First-principles data

MgCaOS [R3m, rhombohedral], at 5 GPa by HSE06@PBE → calculated minimum direct band gap 3.425 eV
Fe3SO6 [R3, rhombohedral], at 15 GPa by GGA-PBEsol → DOS within ~0.2 eV of E_F 0.836 states/eV per atom, spin polarisation of the electronic states near the Fermi level -36.16 %, max. atomic spin moment m_s 3.401 μB